Simulation summary

DFT-HSE06 gives interstitial Mg in 3R-MoS2 (R3m) a distance between Mg and its nearest neighbor S in the +1 charge state of 2.46 Å and a distance between Mg and its nearest neighbor S in the 0 charge state of 2.44 Å.